First-principles data

When solute Zr atoms in OsAl [Pm-3m] (rich limits set by the pure elements or spontaneous vacancies, ignoring other compounds) is calculated with r2SCAN meta-GGA (remark: this method missed its lab check; this route is in doubt), the Os-rich equilibrium activation enthalpy of diffusion via V_Os, with its most stable site as the zero of energy is 5.41 eV, the equilibrium Ea for Al-vacancy-assisted diffusion from the ground-state site, Os-rich is 6.16 eV, the equilibrium Ea for Os-vacancy-assisted diffusion from the ground-state site, Al-rich is 3.33 eV and the Al-rich equilibrium activation enthalpy of diffusion via V_Al, with its most stable site as the zero of energy is 7.63 eV.